DFT results

Task: estimate the r2SCAN result for Sr₂Bi₂O₅ in P2₁/c.
Answer: isochoric specific heat capacity (298 K) 0.289 J/g·K

Task: estimate the r2SCAN result for strontium sulphate in P2₁/c.
Answer: isochoric specific heat capacity (298 K) 0.544 J/g·K

Task: estimate the r2SCAN result for magnesium aluminium oxide in P3m1.
Answer: isochoric specific heat capacity (298 K) 0.805 J/g·K

Q: What does r2SCAN+U give for Mg₂Ni₃O₈ in C2/m?
A: The isochoric specific heat capacity (298 K) is 0.629 J/g·K.

Q: What does r2SCAN+rVV10 give for K4CuAgAs2 in C2/m?
A: The isochoric specific heat capacity (298 K) is 0.405 J/g·K.

Task: estimate the r2SCAN+rVV10 result for Ba₂MgSe₃ in Pnma.
Answer: isochoric specific heat capacity (298 K) 0.268 J/g·K

Task: estimate the r2SCAN+U result for NiScF₆ in R-3.
Answer: isochoric specific heat capacity (298 K) 0.761 J/g·K

Task: estimate the r2SCAN result for Ag₂GaSbS₄ in Pmn2₁.
Answer: isochoric specific heat capacity (298 K) 0.346 J/g·K

Task: estimate the r2SCAN result for tetragonal palladium difluoride.
Answer: isochoric specific heat capacity (298 K) 0.456 J/g·K

Q: What does r2SCAN+rVV10 give for ZrTiS₄ in C2/m?
A: The isochoric specific heat capacity (298 K) is 0.502 J/g·K.

Q: What does r2SCAN+U+rVV10 give for NiGa2Cl8 in C2/c?
A: The isochoric specific heat capacity (298 K) is 0.522 J/g·K.

Q: What does r2SCAN give for Al₁₀Ge₂O₁₉ in Cmc2₁?
A: The isochoric specific heat capacity (298 K) is 0.695 J/g·K.

Q: What does r2SCAN+rVV10 give for PtSe₂F in P-1?
A: The isochoric specific heat capacity (298 K) is 0.248 J/g·K.

Task: estimate the r2SCAN result for La3GaO6 in Cmc21.
Answer: isochoric specific heat capacity (298 K) 0.355 J/g·K

Q: What does r2SCAN+U give for CaFeGaO4 in Cmcm?
A: The isochoric specific heat capacity (298 K) is 0.583 J/g·K.

Task: estimate the r2SCAN result for Cd₄OF₆ in P4₂/nmc.
Answer: isochoric specific heat capacity (298 K) 0.420 J/g·K

Task: estimate the r2SCAN result for NbFeSb in F-43m.
Answer: isochoric specific heat capacity (298 K) 0.253 J/g·K

Q: What does r2SCAN+rVV10 give for SrThBr₆ in Pmma?
A: The isochoric specific heat capacity (298 K) is 0.243 J/g·K.

Task: estimate the r2SCAN+U result for Cr₂O(PO₄) in C2/c.
Answer: isochoric specific heat capacity (298 K) 0.623 J/g·K

Q: What does r2SCAN+rVV10 give for MgHgTe₂ in Pmn2₁?
A: The isochoric specific heat capacity (298 K) is 0.200 J/g·K.

Task: estimate the r2SCAN result for K₂PdS₂ in Immm.
Answer: isochoric specific heat capacity (298 K) 0.470 J/g·K

Q: What does r2SCAN give for In₅S₅Br in Pmn2₁?
A: The isochoric specific heat capacity (298 K) is 0.316 J/g·K.

Task: estimate the r2SCAN result for Eu2H3Br in P-3m1.
Answer: isochoric specific heat capacity (298 K) 0.252 J/g·K

Q: What does r2SCAN give for BaIn₂Si₃O₁₀ in P2₁/m?
A: The isochoric specific heat capacity (298 K) is 0.447 J/g·K.

Task: estimate the r2SCAN result for α-AgVO3 in C2/c.
Answer: isochoric specific heat capacity (298 K) 0.466 J/g·K

Q: What does r2SCAN give for Sr₂CuF₆ in Cmce?
A: The isochoric specific heat capacity (298 K) is 0.561 J/g·K.

Task: estimate the r2SCAN result for LiCuF₄ in P2₁/c.
Answer: isochoric specific heat capacity (298 K) 0.833 J/g·K

Q: What does r2SCAN give for Ag₃TaS₄ in Pmn2₁?
A: The isochoric specific heat capacity (298 K) is 0.291 J/g·K.

Task: estimate the r2SCAN+rVV10 result for Ag2MgGeTe4 in I-42m.
Answer: isochoric specific heat capacity (298 K) 0.233 J/g·K

Task: estimate the r2SCAN result for YCuF6 in R-3.
Answer: isochoric specific heat capacity (298 K) 0.629 J/g·K

Q: What does r2SCAN+rVV10 give for tellurium(VI) oxide in C2/m?
A: The isochoric specific heat capacity (298 K) is 0.394 J/g·K.

Task: estimate the r2SCAN result for CdZnO₂ in P3m1.
Answer: isochoric specific heat capacity (298 K) 0.395 J/g·K